DFT results

At the r²SCAN+rVV10//rev-vdW-DF2 level, Rh2Al9 [P21/c] (remark: not checked against measurements) shows a harmonic free energy of formation at 200 °C of -0.495 eV/atom, a harmonic free energy of formation at 300 °C of -0.493 eV/atom and a harmonic free energy of formation at 400 °C of -0.491 eV/atom.
At the ωB97M-V/SMD//B3LYP-D4 level, the TS2 structure for aqueous-phase Ge–O scission of GeH2(SiH3)-OH (a molecular model of SiGe) by the HF2⁻ anion (3 further explicit waters, etchant at 1 mol/L, associative path; at this point: 2 H transfers) shows a Ge-O Wiberg bond order (bond to the leaving group) of 0.46, an intrinsic atomic orbital charge on the central Ge of 0.67 e and an intrinsic atomic orbital charge on the leaving O of -0.85 e.